HSE06 gives LiTaIrAl (F4̄3m) a theoretical electronic band gap of 1.06 eV.